Computed values

compound; case; method; remark; result
clean MgO(100); ligand transfer O* + PF5 → O-PF4* + F*, which hands F to a top Mg atom (originally bonded to 5 O), periodic surface cell, 1.41 nm² in area; r2SCAN+rVV10; "not checked against measurements; includes a rearrangement of the surface"; reaction energy referenced to the separated reactants -0.60 eV
zinc-blende ZnS(110) with 1 ML of H2S (one per surface Zn), one third dissociated to SH + H; reaction S-H* + TiCl4 → S-TiCl3* + HCl (first ligand exchange), slab model with a 1.22 nm² lateral cell; r2SCAN+rVV10; the reference surface relaxed to a lower form; "q_Bader of the reacting S atom at the TS -0.46 e; q_Bader of the reacting H atom at the TS 0.34 e; q_Bader of the reacting Ti atom at the TS 2.02 e; q_Bader of the reacting Cl atom at the TS -0.49 e"